Calculated properties

We ran r2SCAN meta-GGA on an O atom (of a hydroxyl; neighbours Ga at 1.89 Å (which has 5 O), In at 2.09 Å (5 O); H at 1.013 Å; 1.01 Å from the defect) at an O vacancy holding two H (charge +2; as one H on metal and a hydroxyl; the missing O was bonded to 2 In and 1 Zn; nearest metals In at 2.0 Å, In at 2.3 Å, Zn at 2.7 Å, Ga at 3.4 Å and Ga at 3.6 Å) in glassy InGaZnO₄ (remark: not checked against measurements; a learned potential made the glass; the structure isn't a minimum in HSE06; without the cell's charged background, about 0.2 eV higher per unit of positive charge; with the core hole its sign may differ) and found that its initial-state O 1s core-level binding energy shift relative to the O average in the defect-free film is 0.50 eV and its defect-induced initial-state shift in the O 1s binding energy of the same atom is 1.00 eV.
We ran r2SCAN meta-GGA on an O atom (bonded to 1 In and 2 Ga; 2.50 Å from the defect) at interstitial H (charge -1; as H on metal; nearest metals Ga at 1.8 Å, In at 2.0 Å, Ga at 2.8 Å, Ga at 3.0 Å and Ga at 3.2 Å) in amorphous InGaZnO_x (In/Ga/Zn molar ratio 2/3/1) (remark: not checked against measurements; a learned potential made the glass; usually not the lowest form at this charge; without the cell's charged background, about 0.2 eV higher per unit of positive charge; with the core hole its sign may differ) and found that its initial-state O 1s core-level binding energy shift relative to the O average in the defect-free film is -0.12 eV and its defect-induced initial-state shift in the O 1s binding energy of the same atom is -0.41 eV.
When an O atom (bonded to 3 Ga; to 4 Ga without the defect; 3.32 Å from the defect) at interstitial H (charge +1; as a hydroxyl; nearest metals Ga at 2.5 Å, Ga at 2.6 Å, Ga at 2.9 Å, Ga at 3.0 Å and Ga at 3.3 Å) in amorphous Ga2O3 is calculated with r2SCAN meta-GGA (remark: not checked against measurements; a learned potential made the glass; without the cell's charged background, about 0.2 eV higher per unit of positive charge; with the core hole its sign may differ), the initial-state O 1s core-level binding energy shift relative to the O average in the defect-free film is -0.16 eV and the defect-induced initial-state shift in the O 1s binding energy of the same atom is -0.05 eV.
We ran r2SCAN meta-GGA on an O atom (bonded to 1 In, 2 Ga and 1 Zn; 3.19 Å from the defect) at interstitial H (charge +1; as a hydroxyl; nearest metals Zn at 2.5 Å, Zn at 2.7 Å, In at 2.7 Å, Zn at 2.7 Å and Ga at 2.8 Å) in amorphous InGaZnO_x (In/Ga/Zn molar ratio 1/3/6) (remark: not checked against measurements; a learned potential made the glass; includes a lasting rearrangement of the glass; without the cell's charged background, about 0.2 eV higher per unit of positive charge; with the core hole its sign may differ) and found that its initial-state O 1s core-level binding energy shift relative to the O average in the defect-free film is 0.71 eV and its defect-induced initial-state shift in the O 1s binding energy of the same atom is 0.09 eV.